First-principles data

## (001)-oriented tetragonal Nb-W compound Nb2W surface (I4/mmm), 19.4 Å slab
r²SCAN results
surface energy per unit area: 2.60 J/m^2

## Mo6Ag (Fmmm), (010) surface, 6.6 Å film
r²SCAN results
surface energy per unit area: 2.64 J/m^2

## (101)-oriented tetragonal Ti-Ta-Ru compound Ti4TaRu5 surface (P4/mmm), 12.0 Å slab
r²SCAN+SOC results
remark: doubtful: it includes the strain energy of another functional's geometry
surface energy per unit area: 3.03 J/m^2

## (10-11)-oriented rhombohedral Mg-Au-In compound Mg4Au2In surface (R-3m), 7.9 Å slab
r²SCAN results
surface energy per unit area: 0.81 J/m^2

## MgFeRhPt (F-43m), (110) surface, 6.4 Å film
r²SCAN results
surface energy per unit area: 1.69 J/m^2

## (001)-oriented monoclinic V-Mo compound V10Mo surface (C2/m), 11.2 Å slab
PBEsol results
surface energy per unit area: 3.15 J/m^2

## CaNi2Ga (P63/mmc), (11-20) surface, 10.2 Å film
vdW-DF2 results
remark: doubtful: it includes the strain energy of another functional's geometry
surface energy per unit area: 0.93 J/m^2

## orthorhombic CsKAgSb (cesium potassium silver antimonide) (Ama2), (110) facet, 12.8 Å slab
HSE06 results
remark: doubtful: it includes the strain energy of another functional's geometry
surface energy per unit area: 0.48 J/m^2

## MgYPd (P-62m), (10-10) surface, 6.4 Å film
PBEsol results
surface energy per unit area: 1.27 J/m^2

## tetragonal Au5Zn4Ge (gold zinc germanide) (P4/mmm), (110) facet, 4.5 Å slab
HSE06 results
remark: doubtful: it includes the strain energy of another functional's geometry
surface energy per unit area: 0.57 J/m^2

## orthorhombic TiPtGe2 (titanium platinum germanide) (Pmc2_1), (110) facet, 8.9 Å slab
PBEsol results
remark: doubtful: the cells may differ in a second way, such as a distortion that only some of them made, so their differences needn't come from the stated change
surface energy per unit area: 1.13 J/m^2

## monoclinic V3Se4 (vanadium selenide) (C2/m), (010) facet, 8.3 Å slab
LDA results
remark: not the ground state; doubtful: it includes the strain energy of another functional's geometry
surface energy per unit area: 1.22 J/m^2

## (110)-oriented tetragonal Ru5GeSi4 surface (P4/mmm), 8.3 Å slab
r²SCAN results
surface energy per unit area: 1.66 J/m^2

## (11-20)-oriented rhombohedral KAcSeTe surface (R3m), 4.6 Å slab
PBEsol results
surface energy per unit area: 0.48 J/m^2

## Li2CdTl (F-43m), (110) surface, 4.8 Å film
LDA results
remark: doubtful: it includes the strain energy of another functional's geometry
surface energy per unit area: 0.78 J/m^2

## (101)-oriented tetragonal Ti6C2N surface (P4_2/mnm), 8.7 Å slab
MS-PBEl results
remark: doubtful: it includes the strain energy of another functional's geometry
surface energy per unit area: 2.91 J/m^2

## (010)-oriented orthorhombic Nb-W-Mo compound NbW2Mo3 surface (Cmmm), 9.5 Å slab
mBEEF results
remark: doubtful: it includes the strain energy of another functional's geometry
surface energy per unit area: 4.00 J/m^2

## (110)-oriented orthorhombic Ag2GeSiS4 surface (Pmn2_1), 10.3 Å slab
LDA results
remark: doubtful: it includes the strain energy of another functional's geometry
surface energy per unit area: 0.27 J/m^2

## (010)-oriented monoclinic AgBi2O3F surface (P2_1/m), 8.9 Å slab
optPBE-vdW results
remark: doubtful: it includes the strain energy of another functional's geometry
surface energy per unit area: 0.56 J/m^2

## orthorhombic BaMgSi (barium magnesium silicide) (Pnma), (010) facet, 7.1 Å slab
PBEsol results
surface energy per unit area: 0.83 J/m^2

## (101)-oriented tetragonal Y3CBi surface (P4/mbm), 7.9 Å slab
PBEsol results
surface energy per unit area: 1.23 J/m^2

## Mg3IrAu2 (P4/mmm), (110) surface, 4.4 Å film
MS0 results
remark: doubtful: it includes the strain energy of another functional's geometry
surface energy per unit area: 1.21 J/m^2

## rhombohedral Cd3HgZnS5 (cadmium mercury zinc sulfide) (R3m), (11-20) facet, 4.1 Å slab
r²SCAN+D3(BJ)-ATM results
surface energy per unit area: 0.42 J/m^2

## (001)-oriented cubic W-Pd compound WPd12 surface (Im-3), 3.7 Å slab
HSEsol results
remark: doubtful: it includes the strain energy of another functional's geometry
surface energy per unit area: 1.92 J/m^2